- isolated slab with 8 metal-atom layers built from bulk ferroelectric Pca21 ZrO2 in the (011) orientation, polar axis c, with 1 × (O replaced by N on the positive face and H⁺ added on the negative face) per 38 Å² cell: one-shot HSE06 on r2SCAN+rVV10 orbitals and geometries (remark: not checked against measurements; sensitive to the arrangement of H; the k-mesh can miss a band edge) ionisation energy (polarization's positive face) 6.57 eV, ionisation energy (polarization's negative face) 6.36 eV, electron affinity (polarization's positive face) 1.73 eV, electron affinity (polarization's negative face) 1.52 eV, calculated band gap (counting any surface states) 4.84 eV
- slab model of the tetragonal HfO2 (101) surface (P42/nmc, free-standing, 3 cation layers), indexed on a 3.6 × 3.6 × 5.2 Å cell, with 4 H2O taken up on each face per 45 Å² cell: one-shot HSE06 on r2SCAN+rVV10 orbitals and geometries (remark: this method missed its lab check; it may have no barrier to the lower form; sensitive to the arrangement of H; only metastable; the k-mesh can miss a band edge) ionisation energy (from the bulk band edge, mean of both faces) 6.45 eV
- isolated slab with 6 metal-atom layers built from bulk ferroelectric Pca21 Hf0.5Zr0.5O2 in the (001) orientation, polar axis c, Hf and Zr in alternate planes, with 1 H2O taken up on each face and 1 × (H⁺ taken off on the positive face and H⁺ added on the negative face) per 26 Å² cell: HSE06 on r2SCAN+rVV10 geometries (remark: this method missed its lab check; sensitive to the arrangement of H; the k-mesh can miss a band edge) ionisation energy (from the bulk band edge, polarization's positive face) 7.59 eV, ionisation energy (from the bulk band edge, polarization's negative face) 6.47 eV